Calculated properties

According to PBEsol, Si: the Si(001) surface with 2 Br and 2 Si added, structure 8ee491 has an energy from the start of -1.91 eV.